Q: What does RPBE//rev-vdW-DF2 give for the reaction Ru(cymene)(chd)* → Ru(cyclo[CH2CHCHCHCHCH])(cymene)* + H* on Ru(0001) (chd: 1,3-cyclohexadiene, cymene: p-cymene) (remark: the reactant is unbound in this method, so this means little)?
A: The intrinsic activation energy of the surface step, from the adsorbed reactant is 0.16 eV.

Task: estimate the DFT (r2SCAN) result for P replacing Co at the coincidence heterointerface of CoSi(001) in the B20 structure and the Ti-terminated (111) face of TiN (most favorable segregation site, 1 solute per 1.15 nm², supercell with 6:15 surface cells, rotation angle 0°, in-plane strains in TiN of 1.5% and -2.4%) (remark: an idealized interface, with no sites tried inside the TiN; the host has moments that may be an artifact; the interface was relaxed in a higher electronic state).
Answer: minimum P-Co distance from the solute 2.21 angstrom, minimum P-Ti distance from the solute 2.36 angstrom, minimum P-Si distance from the solute 2.42 angstrom, Bader charge of solute P -1.03 e and Voronoi volume of the P solute 12.8 Å³

Q: What does transition-state theory on r2SCAN+rVV10 give for dichlorobis(cyclopentadienyl)hafnium adsorbed on a full inhibitor layer of butanethiol (bound by BuSH → C4H9* + S* + ½ H2; 2.7 per nm²) on bare W(110) slab (lateral cell area: 1.48 nm²) (remark: not checked against measurements; with estimated vibrations)?
A: The Arrhenius E_des for intact molecular desorption at 250 °C is 0.79 eV, the log10 of the attempt frequency for molecular desorption in s⁻¹ at 250 °C is 17.6, the common logarithm of k_des in s⁻¹ for the molecularly adsorbed species leaving intact at 150 °C is 8.2, the common logarithm of k_des in s⁻¹ for the molecularly adsorbed species leaving intact at 250 °C is 10.1 and the common logarithm of k_des in s⁻¹ for the molecularly adsorbed species leaving intact at 350 °C is 11.3.

Task: estimate the scalar-relativistic Hartree-Fock result for a two-atom system of uncharged Ag and Pt in free space (lowest electronic state found, unrestricted calculation) (remark: unlike r2SCAN's).
Answer: net number of unpaired spins at a separation of 0.45 Å 3 and net number of unpaired spins at a separation of 1.2 Å 5

Q: What does r2SCAN-D4//ωB97X-D3(BJ) give for the gas-phase dissociative ionization e⁻ + TiCl4(SMe2) → TiCl4⁺ + Me2S + 2 e⁻ (remark: not checked against measurements)?
A: The thermochemical onset at 0 K is 11.63 eV.

Task: estimate the rev-vdW-DF2 result for HfCp2Me2 adsorbed on TiN(111), with a full layer of O in the places of the next N (molecular adsorption, coverage 1.08 nm⁻²) (remark: an idealized termination; a bond of the surface opens).
Answer: shortest interfacial C-Ti bond, adsorbate C to substrate Ti 2.23 angstrom

Task: estimate the HSE06 on r2SCAN geometries result for an In atom (bonded to 4 O at 2.03 to 2.08 Å) in amorphous In2O3 (undefected host, quenched structure no. 2) (remark: such values missed their lab check, which had only other elements; a learned potential made the glass).
Answer: ¹¹⁵In C_Q 308 MHz

Task: estimate the r2SCAN+rVV10//rev-vdW-DF2 result for Mo(CH2CHCH2)(CO)(ads) → Mo(CH2CHCH2)(ads) + CO(ads) on Mo(110) (remark: the same calculation in rev-vdW-DF2 missed its lab check).
Answer: intrinsic activation energy of the surface step, from the adsorbed reactant 1.06 eV

Task: estimate the r2SCAN with HSE06 band edges result for a zinc interstitial in As1 Ga1 (remark: a lower state may be missing).
Answer: zero-phonon energy for hole capture at a centre of charge +1 0.85 eV, Franck–Condon shift for hole capture at charge +1 0.12 eV and spectral width of the emission at T = 300 K (h⁺ capture, initial q = +1) 0.19 eV

Task: estimate the r2SCAN on HSE06 geometries result for a zirconium–oxygen divacancy in Hf1 O4 Zr1 (space group Pc) (polar orthorhombic phase, Hf and Zr in alternate (001) planes, charge -1, spin 1/2, on the O site with 1 Hf and 2 Zr at a mean 2.11 Å, about C1 symmetry, nucleus: Zr with 8 O at 2.04 to 2.73 Å, 2.73 Å from the atom with the most spin) (remark: this charge is never the stable one; the isotropic part lacks core polarization; in a test radical the isotropic part was over 25% off the all-electron value).
Answer: b(⁹¹Zr) (axial hf coupling, A∥ = a + 2b) 0.23 MHz

Q: What does DFT (LDA) give for Y-doped rutile TiO2 with 2 Y replacing Ti and 2 interstitial H per 8 formula units (lowest arrangement found, stress-free, space group Ima2, the ideal rutile cell's axes a ≤ b) (remark: not checked against measurements)?
A: The lattice parameter a is 4.706 angstrom, the lattice parameter b is 4.706 angstrom, the unit-cell edge length c is 3.093 angstrom, the formula-unit volume is 34.15 Å³ and the largest departure of a unit-cell angle from 90° is 4.5 °.

Task: estimate the PBEsol with a finer k-mesh on r2SCAN+rVV10 geometries result for a shorted capacitor of wurtzite Al0.67Sc0.33N (0001) on Pt(111) and under Ti-ended TiN(111) (8 cation planes thick, ordered alloy with zigzag chains of the rarer cation, fcc Pt and rock-salt TiN strained to fit the film, abrupt single-domain model) (remark: not checked against measurements; the top electrode is strained by up to 5.6%).
Answer: energy difference between the two polarisation directions (upward minus downward) 2.95 J m⁻²